Task: estimate the PET-OMat-S (machine-learned potential) result for cubic FeCo (Pm3̄m, #221) (fixed TiCo cell).
Answer: polycrystalline longitudinal elastic wave velocity vl 5.427 km/s, aggregate shear-wave velocity VS 2.775 km/s and Debye temperature (elastic) 391.0 K